DFT results

Si(100)-(2×1):H with one H per dimer atom versus amorphous SiO$_2$ with 4.1 OH nm⁻², initial uptake of tetrakis(dimethylamido)molybdenum with no inhibitor, at 10 Pa precursor | transition-state theory on optB88-vdW//r²SCAN+rVV10 (no better than guessing on published processes) (remark: r2SCAN+rVV10 missed its lab check on sticking probabilities; first steps on ideal surfaces, not a film's selectivity; one patch of a glass that a learned potential made; the slab has a lower form; this approach missed its lab check on selectivity; uptake on H-terminated Si may be too high; uptake on SiO2 may be too high) | log10 relative uptake rate (H-terminated Si vs. SiO$_2$, 150 °C) -4.2 | log10 relative uptake rate (H-terminated Si vs. SiO$_2$, 250 °C) -4.4 | log10 relative uptake rate (H-terminated Si vs. SiO$_2$, 350 °C) -4.5